Simulation summary

## Co₃RbO₆, thin (010)-oriented layer, approximately 13 Å thick, indexed in the ordered unit cell, with Rh on the outermost Co sites
GGA-PBEsol results
⟨dNN⟩: 1.954 Å
vertical distance between the top and bottom atoms: 11.25 Å
nearest-neighbor distance between a substituted site and the rest of the film: 1.893 Å

## (11-20) rhombohedral ordered ZnS₀.₂Se₀.₆Te₀.₂ surface (R3m, no. 160), 4.0-Å-thick slab
HSE results
⟨dNN⟩: 2.367 Å
film thickness measured between the outermost atomic centers: 2.908 Å
minimum interatomic distance: 2.258 Å

## Zr2Pd3NiAl2 (P3m1), (11-20) surface, 6.3 Å film
r²SCAN results
⟨dNN⟩: 2.544 Å
film thickness measured between the outermost atomic centers: 4.305 Å
minimum interatomic distance: 2.408 Å

## TaFeB (P-62m), (10-10) surface, 15.3 Å film
GGA-PBEsol results
⟨dNN⟩: 2.226 Å
film thickness measured between the outermost atomic centers: 14.27 Å
minimum interatomic distance: 2.103 Å

## (010) orthorhombic ScAsTe surface (Pnma, no. 62), 9.7-Å-thick slab
r²SCAN results
⟨dNN⟩: 2.759 Å
film thickness measured between the outermost atomic centers: 8.095 Å
minimum interatomic distance: 2.496 Å

## (010) orthorhombic CeSr₂O₄ surface (Pbam, no. 55), 10.3-Å-thick slab
HSE results
⟨dNN⟩: 2.274 Å
film thickness measured between the outermost atomic centers: 8.819 Å
minimum interatomic distance: 2.139 Å

## Ga₂Ni₂Sr, thin (001)-oriented layer, approximately 9 Å thick, indexed in the ordered unit cell, with Au on the outermost Ni sites
GGA-PBEsol results
⟨dNN⟩: 2.514 Å
vertical distance between the top and bottom atoms: 9.144 Å
nearest-neighbor distance between a substituted site and the rest of the film: 2.512 Å

## (10-10) hexagonal Nb₃Ti₃Ge₂Si surface (P-62m, no. 189), 17.7-Å-thick slab
r²SCAN results
⟨dNN⟩: 2.588 Å
film thickness measured between the outermost atomic centers: 16.19 Å
minimum interatomic distance: 2.488 Å